Calculated properties

At the DFT (PBE) level, the neutral point defect B_{i} in rocksalt LuS (space group Fm-3m, no. 225) (32-atom supercell) shows a maximum host-atom displacement of 1.175 Å.